First-principles data

crystal	space group	system	theory	remark	result	experiment
Al6N8SiZn	Pm	neutral missing nitrogen atom (site 6 of 6), relative to the pure elements, supercell of 32 atoms	GGA-PBE	-	ΔE_f 5.82 eV	-
MoTe4W	Pmn21	2D sheet, 2-layer slab	DFT-LDA	-	average DOS within approximately ±0.2 eV of the Fermi level 0.222 states/eV per atom	-
InN4Sc3	Pmmm	-	GGA-PBE	-	a-axis lattice constant 3.236 Å; lattice constant b 4.576 Å; unit-cell parameter c 6.441 Å	-
Bi2SSb2Se4Te	Pm	2D sheet, 2-layer slab	r2SCAN+rVV10	doubtful	electron affinity (EA) 5.32 eV	-
Al2As2InSb	P3m1	-	GGA-PBEsol	-	stiffness matrix element C33 114.5 GPa; stiffness matrix element C44 25.18 GPa; Poisson's ratio (Voigt–Reuss–Hill average) 0.293; estimated Vickers hardness (empirical correlation) 4.168 GPa	-
ScAgCdAl	F-43m	(110) surface, 7.0 Å film	GGA-PBEsol	-	WF 4.14 eV	-
CsF6RbZr	P-3m1	-	GGA-PBEsol	-	enthalpy of formation -3.43 eV atom⁻¹	-
carbon (C)	R-3m	2D sheet, 1-layer-thick film	DFT-LDA	doubtful	WF 4.49 eV	C (graphene): work function = 4.92 eV (monolayer, single layer, CVD-grown, wet-transferred, KPFM)
(11-20)-oriented AlAs3GaIn surface	P3m1	4.1 Å thick film	PBEsol+D3	doubtful: it includes the strain energy of another functional's geometry	specific surface energy 0.68 J/m²	-
AsP3	R-3m	-	DFT-LDA	-	stiffness matrix element C13 35.45 GPa; stiffness matrix element C33 65.92 GPa; stiffness matrix element C44 75.32 GPa	-
AsBiLi2O6	R3	silicon-for-arsenic substitution, 1 of 4 replaced	GGA-PBEsol	-	net spin magnetization integrated over the cell 0.999 Bohr magnetons; largest local spin magnetic moment μ_spin 0.136 Bohr magnetons	-
yttrium monoaluminate (YAlO3)	R-3c	(11-20) surface, 5.3 Å thick film	HSE06@PBE	-	electron affinity (EA) 2.00 eV	-
CsInO2	P63/mmc	(11-20) surface, 3.4 Å film	GGA-PBEsol	-	electron affinity (EA) 2.05 eV	-
AsGa6N5	P31m	-	PW91	-	enthalpy of mixing ΔH_mix from the P63mc end members GaN and GaAs 137.5 meV atom⁻¹	-
Hf4N5Zr	I4/mmm	-	MACE-MPA-0 (machine-learned potential)	-	G_Hill 126.9 GPa; VRH Young's modulus 330.1 GPa; stiffness matrix element C11 434.8 GPa; stiffness matrix element C12 225.8 GPa; stiffness matrix element C13 163.2 GPa; stiffness matrix element C33 508.0 GPa	-
β-Ge3N4	P63/m	C substituting for N (site 2 of 2), 1 in 16	GGA-PBEsol	-	ΔE_sub 2.89 eV	-